Calculated properties

HfNNbO$_3$ (P2$_1$, #4) ((001) in-plane biaxial strain of -0.5%) was studied in PBEsol, where its strain energy equals 0.903 meV per atom and its average of the two in-plane principal stresses (tension taken as positive) equals -2.334 GPa.

Within PET-OMAD-S (machine-learned potential), AlHf$_4$N$_3$ (P6$_3$/mmc, #194) ((0001) in-plane biaxial strain of +1%) is found to have a strain energy of 2.711 meV per atom and an average of the two in-plane principal stresses (tension taken as positive) of 3.203 GPa.

AlAsO4 (I-4) (-1.6% biaxial strain in the (001) plane) was studied in MACE-MPA-0+D3(BJ) (machine-learned potential), where its strain energy equals 0.714 meV per atom and its average of the two in-plane principal stresses (tension taken as positive) equals -0.424 GPa.

Within PBE, a sheet of C (carbon) (in-plane strain: -3%, biaxial) is found to have a strain energy of 66.05 meV per atom and an avg. in-plane σ$_{2D}$ (tension > 0) of -14.30 N/m.

Within PBEsol, La2Zr2O7 (Fd-3m) (-3% uniaxial strain along [110]) is found to have a strain energy of 9.734 meV per atom and a uniaxial stress σ (positive in tension) of -7.258 GPa.

FeNbSe$_4$ (Cm, #8) ((100) in-plane biaxial strain of +0.5%) was studied in r2SCAN (remark: doubtful: it includes the strain energy of another functional's geometry), where its strain energy equals -2.631 meV per atom.

Within MACE-MPA-0+D3(BJ) (machine-learned potential), MgO$_4$SnZn$_2$ (P-42m, #111) (uniaxially strained by +0.8% along [001]) is found to have a strain energy of 0.109 meV per atom and a uniaxial stress σ (positive in tension) of 0.327 GPa.

Within PET-MAD-S 1.6 (machine-learned potential), bridgmanite (MgSiO3) (Pnma) (+0.75% uniaxial strain along [100]) is found to have a strain energy of 0.678 meV per atom and a uniaxial stress σ (positive in tension) of 3.525 GPa.

GaAlP2 (R3m) (+4.5% biaxial strain in the (0001) plane) was studied in GFN1-xTB (tight binding), where its strain energy equals 38.03 meV per atom and its average of the two in-plane principal stresses (tension taken as positive) equals 5.696 GPa.

Within MACE-MPA-0 (machine-learned potential), MoP$_2$ (molybdenum diphosphide) (C2/m, #12) (uniaxially strained by +2% along [010]) is found to have a strain energy of 4.068 meV per atom and a uniaxial stress σ (positive in tension) of 4.378 GPa.

Within r2SCAN+D3(BJ)-ATM, H$_6$KLaZn (P3m1, #156) (shear strain of +4.5% between the [0001] and [1-100] directions) is found to have a strain energy of 2.572 meV per atom and a shearing stress of 1.616 GPa.

SnGe3 (P-4m2) (+1% uniaxial strain along [110]) was studied in GFN1-xTB (tight binding), where its strain energy equals 0.532 meV per atom and its uniaxial stress σ (positive in tension) equals 0.614 GPa.